Simulation summary

compound	symmetry	system	theory	result
As₂S₂Se	P2₁/c, No. 14	-	r2SCAN+D3(BJ)	electron band mass 0.58 m0
Cs₂LaRuO₆	I4/mmm, No. 139	-	SevenNet-l3i5 (machine-learned potential)	V/N 16.9 A^3/atom
Ba₃SiO₅	I4/mcm, No. 140	Bi incorporated on the Ba sublattice (Bi_Ba) (10-fold site), site fraction 1/12	DFT (PBEsol)	substitution energy E_sub 5.32 eV
Fe₇PtNi₆	P4/mmm, No. 123	Co incorporated on the Fe sublattice (Co_Fe) (site 1 of 4), x_Co = 14.3%	r2SCAN meta-GGA	density of states within about 0.4 eV of the Fermi energy 0.640 states/eV per atom; degree of spin polarisation around E_F -56.31 %; M_tot per cell 23.33 Bohr magnetons; maximum site-projected spin moment 2.941 Bohr magnetons
YScO₃	R3, No. 146	Ti incorporated on the Sc sublattice (Ti_Sc) (site 2 of 2), site fraction 1/8	DFT (PBEsol)	substitution energy E_sub 2.15 eV
Y₃NiZn₂	P2/m, No. 10	-	MACE-MPA-0 (machine-learned potential)	V/N 21.6 A^3/atom
(001) IrCo₆Ni₅ surface	Immm, No. 71	film 10.4 angstroms in thickness	r2SCAN meta-GGA	magnetization M 1.36 Bohr magnetons per atom
In₂PAs	Cm, No. 8	neutral vacant As site (Va_As) (site 3 of 4), supercell of 32 atoms	r2SCAN meta-GGA	average displacement of first-nearest-neighbor atoms away from the defect site -0.226 angstrom; largest atomic shift in the host crystal 0.689 angstrom